Computed values

1. monoclinic Ga5Mg2 in C2/m: r2SCAN real dielectric function ε1(633 nm) -45, imaginary relative permittivity (2nk) at 633 nm 29
2. monoclinic As2OZr6 in C2/m: r2SCAN real dielectric function ε1(633 nm) 3.4, imaginary relative permittivity (2nk) at 633 nm 22
3. Y2Pt3Al in P63/mmc: r2SCAN real dielectric function ε1(633 nm) -3.2, imaginary relative permittivity (2nk) at 633 nm 20
4. SmRuGe in P4/nmm: r2SCAN real dielectric function ε1(633 nm) 6.0, imaginary relative permittivity (2nk) at 633 nm 14